Computed values

[HISS] N vacancy near the interface of SiO2 on Si3N4 (model 2), 4.9 Å into the amorphous Si3N4 from interface 2, at a site bonded to 3 Si (remark: one site in one model; the same calculation in HSE06 missed its lab check): (+1/-1) charge transition level above the a-Si₃N₄ VBM = 2.89 eV